Calculated properties

With HSE12s, we obtain for the Sc-Rh-Ga compound ScRh2Ga4 in No. 166 a density of states within about 0.2 eV of the Fermi level of 0.354 states/eV per atom.
Calculations on Au6ZnGa in Cmmm (+0.75% shear strain between [010] and [100]) with GGA-PBEsol yield a density of states within about 0.2 eV of the Fermi level of 0.290 states/eV per atom, an energy relative to the unstrained cell of 0.139 meV/atom and a shear stress of 0.343 GPa.
With BLYP, we obtain for aluminum ruthenium molybdenum nitride (AlRu2MoN4) in No. 156 (in the unit cell of CrRu2MoN4) a density of states within about 0.2 eV of the Fermi level of 0.590 states/eV per atom.
With HSE06+D3(BJ), we obtain for Sb2Ga2Se3Te3 in P2/m a density of states within about 0.2 eV of the Fermi level of 0.288 states/eV per atom.
Calculations on vanadium molybdenum sulfide (VMo2S4) in No. 12 (+1.2% uniaxial strain parallel to [001]) with r²SCAN yield a density of states within about 0.2 eV of the Fermi level of 0.327 states/eV per atom, a spin polarisation near the Fermi level of 28.94 % and a largest spin moment on one atom of 1.928 μB.
With r²SCAN, we obtain for tantalum hafnium carbide (TaHf2C2) in No. 166 (in the unit cell of TaV2C2) a density of states within about 0.2 eV of the Fermi level of 0.371 states/eV per atom.
With HSE, we obtain for the Ta-Al-Sn compound Ta4AlSn in No. 97 a density of states within about 0.2 eV of the Fermi level of 0.488 states/eV per atom.
With WC, we obtain for MgInSnBi in P4mm a density of states within about 0.2 eV of the Fermi level of 0.443 states/eV per atom and a mean Fermi velocity of 9.248 10⁵ m/s.
Calculations on the Cr-Al compound Cr4Al3 in No. 139 (biaxial ε∥ = +1.6%, (001) plane) with DFT-LDA (remark: doubtful) yield a density of states within about 0.2 eV of the Fermi level of 0.556 states/eV per atom, a spin polarisation near the Fermi level of 15.31 % and a largest spin moment on one atom of 1.066 μB.
With GGA-PBEsol, we obtain for the Ag-Sn compound Ag5Sn2 in No. 2 a density of states within about 0.2 eV of the Fermi level of 0.315 states/eV per atom.
With r2SCAN+SOC, we obtain for InGaAsSb in P3m1 a density of states within about 0.2 eV of the Fermi level of 0.070 states/eV per atom.
With optB88-vdW, we obtain for the Ti-Mg compound Ti5Mg2 in No. 12 (+2.25% uniaxial strain parallel to [010]) a density of states within about 0.2 eV of the Fermi level of 1.379 states/eV per atom.
With r²SCAN, we obtain for vanadium antimonide (V3Sb) in No. 223 (in the unit cell of Nb3Sb) a density of states within about 0.2 eV of the Fermi level of 0.646 states/eV per atom.
Calculations on beryllium ruthenium germanide (Be4RuGe) in No. 216 with DFT-LDA yield a density of states within about 0.2 eV of the Fermi level of 0.148 states/eV per atom.
Calculations on AgInSeTe in No. 160 (biaxial ε∥ = -1.2%, (0001) plane) with LAK yield a density of states within about 0.2 eV of the Fermi level of 0.230 states/eV per atom and a mean Fermi velocity of 3.125 10⁵ m/s.
With GGA-PBEsol, we obtain for the Ti-Ta-Ru-Al compound TiTaRu3Al3 in No. 25 a density of states within about 0.2 eV of the Fermi level of 0.675 states/eV per atom.